DFT results

Compound & Symmetry & Case & Functional & Result \\
\hline
HfSTe & Pm, No. 6 & - & r²SCAN+D3(BJ) & V/N 27.0 Å^3/atom \\
Cs2UI4Br2 & I4/mmm & - & PBEsol & density 5.069 g cm⁻³; ⟨d_NN⟩ 3.134 Å; unit-cell parameter a 8.304 Å; c lattice constant 11.13 Å; average Br nearest-neighbor distance 2.719 Å; average I nearest-neighbor distance 2.990 Å \\
ordered Hg0.5Zn0.5O(11-20) surface & R-3m, No. 166 & t_film = 6.4 Å & r²SCAN+D4 & electron affinity 4.17 eV \\
Co3Tl2O8 & C2/m & - & WC & net magnetic moment μ 0.07 μB/atom \\